Simulation summary

Al$_{2}$O$_{3}$/As-terminated In$_{0.5}$Ga$_{0.5}$As(001), As atom (bonded to 2 Ga at 2.40 to 2.50 Å and 2 In at 2.64 to 2.72 Å; 3.2 Å from the defect's centre; 4.0 Å into the In0.5Ga0.5As from the interface) at O on As's site with added H (charge +2; 3.0 Å into the In0.5Ga0.5As from the interface) in a stack
functional: HSE
remark: one small model of the interface; the alloy is an ordered stand-in
IAO-derived net atomic charge q(As) in the ground state: -0.21 e